hydroxylated (-111) face of monoclinic-phase ZrO2 bearing 4.5 bridging OH groups per square nanometer, N atom (bonded to 2 C and Zr, and to Zr of the surface; one of 2 alike) of intact adsorbed Zr(NEtMe)4, adsorbate coverage of 0.75 per nm² by r2SCAN+rVV10 (remark: a bond of the surface opens) => shortest bond length N-C 1.48 Å, longest bond length N-C 1.50 Å, bond length N-Zr 2.44 Å, bond length N-Zr (to the surface) 2.44 Å, height above the adsorbate-free surface's top heavy atom 1.3 Å
gas-phase reaction of InCl3 with CH3C(O)OH to form In(CH3C(O)O)Cl2 by proton transfer and HCl elimination by PW6B95-D3(BJ)//ωB97X-D3(BJ) => reaction enthalpy at 298 K -5.5 kJ/mol
hexagonal La2O3 (space group P-3m1, No. 164), La-site Sr adjacent to La-site Hf (Sr_La–Hf_La), most stable configuration of each charge state by DD-r2SCAN (remark: not checked against measurements) => relaxation volume (charge -1, Fermi level at the valence band top) 1.5 Å³, relaxation volume (charge -1, Fermi level at the conduction band bottom) 1.0 Å³
α-quartz SiO2(0001) at a coverage of 9.7 F nm⁻², etch step (*O)SiF3 + CF4(g) → *OCF3 + SiF4(g) (CF4 breaking the last Si-O back bond; once the site has reacted with 1 HF), simulation cell of 1.44 nm² by transition-state theory on r2SCAN+rVV10 (remark: this method missed its lab check on barriers) => log10 of the rate of crossing the barrier in s⁻¹ (from the gas at 1 Torr, per free site, 25 °C) -66.5, log10 of the rate of crossing the barrier in s⁻¹ (from the gas at 1 Torr, per free site, 250 °C) -37.7, log10 of the rate of crossing the barrier in s⁻¹ (from the gas at 1 Torr, per free site, 600 °C) -22.2, log10 of the rate constant of crossing the barrier in s⁻¹ (from the adsorbed state, 25 °C) -59.8, log10 of the rate constant of crossing the barrier in s⁻¹ (from the adsorbed state, 250 °C) -29.9